| Formula | System | Functional | Remark | Result |
|---|---|---|---|---|
| amorphous HfO$_{2}$ with a surface fluorine density of 6.7 nm⁻² | Cl atom (bonded to Ta, and to Hf of the surface; one of 2 alike) of intact adsorbed TaCl5, surface coverage 0.84 nm⁻² | HSE06 ΔSCF on r2SCAN+rVV10 geometries | not checked against measurements; one small patch, and a learned potential made the glass; the surface is metastable, as it has a lower form | ΔBE Cl 2p3/2 vs. gaseous TaCl$_{5}$ reference averaged over 5 Cl atoms bonded to Ta -0.60 eV |
| grain boundary diffusion of P along the Σ5 (210)[001] symmetric tilt grain boundary in fcc Ir | - | RPBE | the same calculation in r2SCAN missed its lab check | activation energy for migration of the P–vacancy pair on Ir sites along [001] 1.48 eV; activation energy for migration of the P–vacancy pair on Ir sites along [1$\bar{2}$0] 1.63 eV; energy barrier for P interstitial or interstitialcy migration along [001] 1.44 eV; energy barrier for P interstitial or interstitialcy migration along [1$\bar{2}$0] 1.72 eV |